Computed values

formula, symmetry, system, method, remark, result, lab value
PbAl2SnO6, I-42m, -, SevenNet-l3i5 (machine-learned potential), -, lowest optical phonon at the zone centre (negative if imaginary) -207.8 cm⁻¹, -
CdMgSn2O6, R3, -1.2% biaxial strain in the (11-20) plane, HSE06, -, computed smallest direct gap 3.299 eV, -
TiVO₄, P4̄2₁m, +1.5% biaxial strain in the (001) plane, PBE, -, net moment 0.17 μB/atom, -
Al₂PAs, R3m, +3% uniaxial strain along [0001], PET-MAD-S 1.6+D3(BJ) (machine-learned potential), -, volume 21.8 Å³/atom, -
Co₂Al₅, P6₃/mmc, -3% biaxial strain in the (0001) plane, EAM (force field), -, "energy relative to the unstrained cell 6.074 meV/atom; mean in-plane stress, positive in tension -2.543 GPa", -
CdHgAsCl, P3m1, -, r2SCAN, -, density of states within about 0.2 eV of the Fermi level 0.129 states/eV per atom, -
PtCuAl, P3m1, at 9 GPa, AM05, -, density of states within about 0.2 eV of the Fermi level 0.453 states/eV per atom; mean Fermi velocity 6.917 10⁵ m/s, -
K₃CuMnO₄, Cmcm, -, r2SCAN, -, net moment 0.45 μB/atom, -
Y2TaNbO8, C2, -, r2SCAN, -, lattice constant a 7.029 Å; lattice constant b 10.98 Å; lattice constant c 5.076 Å; density 6.523 g/cm³; mean distance to the nearest neighbour 1.959 Å; β of the conventional cell 131.1 °, -
TaCrN₂, Pmm2, -, PW91, -, computed band gap 0.00 eV, -
Sc₅InN₆, C2/m, -, PBE, -, mean electron mass 0.42 m_e, -
hcp Ni, -, -, PBE, -, density of states within about 0.2 eV of the Fermi level 2.055 states/eV per atom; spin polarisation near the Fermi level -83.15 %; largest spin moment on one atom 0.682 μB; energy relative to the fcc structure 27.34 meV/atom, "Ni (fcc, Fm-3m): ordered moment = 0.6 μB (for Ni, 0 K, neutron diffraction)"
Al₂GaP₂As, P3m1, -, PET-MAD-S 1.6 (machine-learned potential), -, energy of formation -0.63 eV/atom, -
Mg₃Zn₂S₅, Immm, -1% uniaxial strain along [010], PBEsol, -, "energy relative to the unstrained cell 0.765 meV/atom; uniaxial stress, positive in tension -1.391 GPa", -
YSc₄In₃N₈, Pm, -, PBEsol, -, volume 12.1 Å³/atom, -
CaSrSn₂Se₆, Fm3̄m, -, SevenNet-l3i5 (machine-learned potential), without LO-TO splitting, top optical phonon 223 cm-1, -